{"compound": "(N3S4)(Br3)", "space_group": "P21/m", "method": "r²SCAN+D4", "magnetic moment [μB/atom]": 0.00}
{"compound": "Mg₂B₂O₅", "space_group": "P1̄", "method": "PBEsol", "magnetic moment [μB/atom]": 0.00}
{"compound": "Cu₂FeCrS₄", "space_group": "I4̄", "method": "r2SCAN", "magnetic moment [μB/atom]": 0.25}
{"compound": "YCl₃", "space_group": "P6₃/mmc", "method": "r²SCAN+rVV10", "magnetic moment [μB/atom]": 0.00}